DFT results

| Crystal | System | Functional | r(Ru–N_ring) [Å] | Shortest Ru–OH2 bond length [Å] | Largest Ru–O$_w$ bond distance [Å] |
|---|---|---|---|---|---|
| [Ru(C$_6$H$_5$N$_3$)$_2$(H$_2$O)$_4$]³⁺ dissolved in water | octahedral, doublet, ligand bound by 2 ring N, protonated at ring N ×2; ligand, in any protonation state: benzotriazole | B3LYP-D4/C-PCM with no outer waters | 2.012 | 2.077 | 2.095 |